Calculations on Nb2VGa3F18 [P-1] with B3LYP yield a theoretical band-gap energy of 1.80 eV. With DFT (PBEsol), we obtain for a neutral As vacancy defect (Vac_As) (site 2 of 3) in orthorhombic Al₆As₅Sb [C222, No. 21] (supercell of 24 atoms) (remark: doubtful) a total spin magnetic moment of the cell of 0.339 Bohr magnetons and a highest spin magnetic moment among all atomic sites of 0.036 Bohr magnetons. Calculations on a (110) slab of Fe₅CoNi₄ (approximately 8 Å in thickness, {310}-oriented in the parent tetragonal frame, platinum in place of the outermost iron) with v2-sregTM yield a net magnetic moment μ of 1.63 μB/atom. With PET-OMat-S (machine-learned potential), we obtain for Co2PtNi4 [Imm2] a V/N of 11.6 Å³/atom.